Computed values

Crystal & Symmetry & Case & Functional & Computed bandgap [eV] \\
\hline
KNaMg2Ge4O10F2 & #12 & constrained to the KNaMg2Si4O10F2 lattice & HSE06 & 5.71 \\